DFT results

Formula, Symmetry, System, Theory, Result
NiHf2N2, I4/mmm, -, r2SCAN meta-GGA, density 12.62 g/cm³; energy above competing phases -25 meV/atom; cohesive energy 6.95 eV/atom; states at Fermi level 0.33 per eV per atom
GaAsSe3, "Cmc21, orthorhombic", -, HSE06+D3, magnetic moment 0.00 μB/atom
PbRbIO6, "P312, trigonal", -, "r2SCAN with independent particles and HSE06's gap, at 589 nm", "birefringence at 589 nm, if that lies below the direct gap 0.117; refractive index at 589 nm, if that lies below the direct gap 1.83"
dysprosium aluminum sulfide Dy4AlS2, "Cmcm, orthorhombic", -, r2SCAN meta-GGA, volume 24.2 Å³/atom
cadmium beryllium telluride CdBe4Te5, "I-4, tetragonal", pair: Be Cd, "a learned potential, in random cells that it relaxed and DFT didn't", "ordering energy by a learned potential, in cells that it relaxed and DFT didn't 13 meV per atom"
NiMgGe2O6, "R3, rhombohedral", -, r2SCAN+U, lowest optical vibration at Γ 193 cm⁻¹
ZnBeSi2As4, "I-4, tetragonal", -, "derived from AMSET without the carriers' screening of phonons (r2SCAN's bands fitted to HSE06's, with spin-orbit coupling), and from the phonons' Boltzmann equation (r2SCAN)", peak figure of merit with electrons at 600 K for the lattice scaled from 300 K 0.182
Fe5Ir7 intermetallic, "Cmmm, orthorhombic", -, r2SCAN meta-GGA, largest atomic moment 3.07 μB; magnetisation 0.16 T; size of the spin polarisation at Fermi level 8 %